First-principles data

According to r²SCAN, Cl_O (site 1 of 2) in MgMn2SnO6 (R3, #146) (1/24 substitution) has a lattice constant a of 5.228 Å, a lattice constant c of 14.22 Å, a mean distance from the doped site to its 4 nearest neighbours of 2.383 Å and a change in volume per atom of 4.088 %.

According to r²SCAN, Pd3Sn2S2 (I213) has a lattice constant a of 8.220 Å.

At the PBEsol level, Bi_Zn in Zn4SnGeO8 (I-4m2, #119) (1/8 substitution) shows a lattice constant a of 6.061 Å, a lattice constant c of 9.025 Å, a mean distance from the doped site to its 6 nearest neighbours of 2.316 Å and a change in volume per atom of 7.659 %.

Measurements on PdSe (P42/m) find a density of 7.8 g/cm³. According to r²SCAN, PdSe (P6_3/mmc, #194) has a lattice constant a of 3.835 Å, a lattice constant c of 5.782 Å, a density of 8.360 g/cm³, a mean distance to the nearest neighbour of 2.644 Å and a mean distance from Pd to its 8 nearest neighbours of 2.706 Å.